Crystal, Space group, System, Theory, Remark, Result
3C-SiC, F4̄3m, "iron incorporated on the silicon sublattice, in its lowest form at each charge", r2SCAN meta-GGA, the spin is unsure; not checked against measurements, "lowest principal value of the elastic dipole tensor for q = +1, E_F = E_VBM (positive = expansive) -0.4 eV; elastic dipole P_mid (intermediate eigenvalue, positive for outward expansion of the crystal), charge +1, E_F = VBM -0.4 eV; largest principal elastic dipole component, q = +1, Fermi level referenced to and set at the VBM (positive sign for lattice dilation) 1.2 eV"
Si, -, "complex formed by a carbon interstitial and substitutional arsenic, in its lowest form at each charge", HSE06 hybrid DFT, -, "lowest principal value of the elastic dipole tensor for q = +1, E_F = E_VBM (positive = expansive) -4.0 eV; elastic dipole P_mid (intermediate eigenvalue, positive for outward expansion of the crystal), charge +1, E_F = VBM 5.7 eV; largest principal elastic dipole component, q = +1, Fermi level referenced to and set at the VBM (positive sign for lattice dilation) 16.5 eV"
CuAu-I ordered InGaAs₂, -, "silver interstitial, an ordered alloy, in the lowest form on its migration path", HSE06 hybrid DFT, a rival form or path lies close; not checked against measurements, "lowest principal value of the elastic dipole tensor for q = +1, E_F = E_VBM (positive = expansive) 4.0 eV; elastic dipole P_mid (intermediate eigenvalue, positive for outward expansion of the crystal), charge +1, E_F = VBM 7.6 eV; largest principal elastic dipole component, q = +1, Fermi level referenced to and set at the VBM (positive sign for lattice dilation) 7.6 eV"
InGaZnO₄, P2/m, "selenium incorporated on the oxygen sublattice, with its cations ordered, in its lowest form at each charge", r2SCAN meta-GGA, not checked against measurements, "lowest principal value of the elastic dipole tensor for q = +2, E_F = E_VBM (positive = expansive) 14.8 eV; elastic dipole P_mid (intermediate eigenvalue, positive for outward expansion of the crystal), charge +2, E_F = VBM 18.9 eV; largest principal elastic dipole component, q = +2, Fermi level referenced to and set at the VBM (positive sign for lattice dilation) 33.8 eV"